Simulation summary

AsB3N4 (P-43m) was studied in PET-OMat-S (machine-learned potential), where its C11 equals 296.7 GPa, its C12 equals 155.7 GPa and its C44 equals -947.5 GPa.
ZrMoN (P3m1) was studied in MACE-MPA-0 (machine-learned potential), where its C11 equals 259.5 GPa, its C12 equals 115.0 GPa, its C13 equals 123.5 GPa, its C33 equals 261.7 GPa and its C44 equals -1.75 GPa.
Within PET-OMat-S (machine-learned potential), CsIn (Fd-3m) is found to have a C11 of 14.25 GPa, a C12 of 10.34 GPa and a C44 of -5.03 GPa.
Within PET-OMat-S (machine-learned potential), RhPtCu2 (P4/mmm) (remark: doubtful: the cell is unstable against strain in DFT) is found to have a C11 of 182.2 GPa, a C12 of 186.0 GPa, a C13 of 179.9 GPa, a C33 of 190.2 GPa and a C44 of 107.8 GPa.
AgCuAl (F-43m) was studied in EAM (force field), where its C11 equals 118.9 GPa, its C12 equals 86.05 GPa and its C44 equals -7.25 GPa.
Within EAM (force field), CoAgAl2 (Fm-3m) is found to have a C11 of 25.36 GPa, a C12 of 79.58 GPa and a C44 of 27.17 GPa.
Within LDA, LiNiBC (P4/nmm) (remark: doubtful: the cell is unstable against strain in DFT) is found to have a C11 of 53.20 GPa, a C12 of 135.1 GPa, a C13 of 78.41 GPa, a C33 of 99.74 GPa and a C44 of -54.42 GPa.
LiGa2Ge (Fm-3m) was studied in PBEsol (remark: doubtful: the cell is unstable against strain in DFT), where its C11 equals 26.34 GPa, its C12 equals 61.95 GPa and its C44 equals 8.63 GPa.